Computed values

Calculations on Zn at the [001] Σ13 (320) symmetric tilt grain boundary in fcc Cu (area per solute atom of 0.69 nm²) with r2SCAN (remark: not checked against measurements) yield a free-surface segregation energy from a substitutional site in bulk Cu (negative if bound) (solute left where the cleavage finds it) of -0.31 eV.

With r2SCAN, we obtain for Mg at the coincidence-site-lattice (CSL) interface of Cu(111) and trigonal Ta2N(0001) with Ta termination (Γ = 1/0.72 atoms/nm², 13:9 interface supercell, twisted by 13.9°, Ta2N lattice strained -1.2% and -1.2%) (remark: not checked against measurements; an idealized interface, with no sites tried inside the Ta2N; the conductor would break within itself first) a free-surface segregation energy from a substitutional site in bulk Cu (negative if bound) (solute on the Ta2N fracture surface) of -0.46 eV.

With r2SCAN, we obtain for Ti at the coincidence interface of Cu(111) with Si-terminated 3C-SiC(111) (one solute atom per 0.72 nm², matched at 13:9 surface cells, rotated by 13.9°, SiC strained by -1.4% and -1.4%) (remark: not checked against measurements; an idealized interface, with no sites tried inside the SiC; the conductor would break within itself first) a free-surface segregation energy from a substitutional site in bulk Cu (negative if bound) (solute on the Cu fracture surface) of -0.20 eV.

Calculations on Cl at the Cu(111)/TaN(0001) coincidence interface with Ta-terminated WC-type TaN (Γ = 1/0.66 atoms/nm², 4:3 interface supercell, twisted by 30°, TaN lattice strained -0.6% and -0.6%) with r2SCAN (remark: not checked against measurements; an idealized interface, with no sites tried inside the TaN; the host has moments that may be an artifact; the conductor would break within itself first) yield a free-surface segregation energy from a substitutional site in bulk Cu (negative if bound) (solute on the TaN fracture surface) of -5.45 eV.

With r2SCAN, we obtain for Au at the coincidence-site-lattice interface Cu(111)/bcc Ta(110) (interfacial solute density of one atom per 0.78 nm², 14:10 surface cells in coincidence at 10.2°, tantalum layer strained by 3.1% and -2.7%) (remark: not checked against measurements; an idealized interface, with no sites tried inside the Ta; the conductor would break within itself first) a free-surface segregation energy from a substitutional site in bulk Cu (negative if bound) (solute on the Cu fracture surface) of -0.63 eV.

Calculations on Ta segregant at the Ti-terminated Cu(111)/TiN(111) coincidence interface (Γ = 1/0.66 atoms/nm², 4:3 interface supercell, twisted by 30°, TiN lattice strained -2.4% and -2.4%) with r2SCAN (remark: not checked against measurements; an idealized interface, with no sites tried inside the TiN; the conductor would break within itself first) yield a free-surface segregation energy from a substitutional site in bulk Cu (negative if bound) (solute on the Cu fracture surface) of -0.01 eV.

With r2SCAN, we obtain for In at the coincidence interface of Cu(111) with β-Si3N4(0001) (one solute atom per 0.50 nm², matched at 9:1 surface cells, rotated by 0°, Si3N4 strained by -0.3% and -0.3%) (remark: not checked against measurements; an idealized interface, with no sites tried inside the Si3N4; the conductor would break within itself first; the fracture surfaces are metastable) a free-surface segregation energy from a substitutional site in bulk Cu (negative if bound) (solute on the Cu fracture surface) of -1.39 eV.

With r2SCAN, we obtain for Ge impurity at the coincidence interface of (111)-oriented Cu and (0001)-oriented Ru (interfacial solute density of one atom per 0.72 nm², 13:12 surface cells in coincidence at 16.1°, ruthenium layer strained by -2.7% and -2.7%) (remark: not checked against measurements; an idealized interface, with no sites tried inside the Ru; the conductor would break within itself first) a free-surface segregation energy from a substitutional site in bulk Cu (negative if bound) (solute on the Cu fracture surface) of -0.83 eV.

With r2SCAN, we obtain for tin segregated at the Cu(111)∥Al-terminated wz-AlN(0001) coincidence interface (Γ = 1/0.72 atoms/nm², 13:9 interface supercell, twisted by 13.9°, AlN lattice strained -2.2% and -2.2%) (remark: not checked against measurements; an idealized interface, with no sites tried inside the AlN; the conductor would break within itself first) a free-surface segregation energy from a substitutional site in bulk Cu (negative if bound) (solute on the Cu fracture surface) of -1.50 eV.